Calculated properties

According to RPBE ΔSCF on r2SCAN+rVV10 geometries, a surface Mo atom (bonded to 2 O and 10 Mo, and to N of the adsorbate; 0.9 Å below the adsorbate-free surface's top heavy atom) beside adsorbed atomic N on Mo(110)-(2×1) with 0.5 ML of O in threefold hollow sites (at a coverage of 0.89/nm²) has a binding energy of the Mo 3d5/2 photoemission line (zero at the Fermi level, calibrated using one measured line) of 228.51 eV and a molybdenum 3d5/2 core-electron binding energy shift (ΔCEBE) from the same level in the substrate of 0.61 eV.